Simulation summary

Compound & Case & Functional & Remark & Mean radius R$_{1}$ of the first coordination shell of Ga [Å] & Shift of Ga away from its nominal lattice site [Å] & Average nearest-neighbor distance of the replaced atom in the undoped crystal [Å] \\
\hline
Ga-doped 3C-SiC (F-43m) with 6.25% of the C sites substituted (3.0×10²¹ cm⁻³) & periodic doping, neutral charge state, lattice vectors held at pristine r2SCAN values, -43m symmetry at the dopant & DFT-r2SCAN & not checked against measurements & 2.159 & 0.00 & 1.887 \\
Si3Ge (P-4m2) with Ga on 12.5% of the Ge sites (1.5×10²¹ cm⁻³) & ordered alloy, periodic array of neutral dopants, at the undoped r2SCAN lattice, site symmetry -42m & DFT-r2SCAN & not checked against measurements & 2.386 & 0.00 & 2.396 \\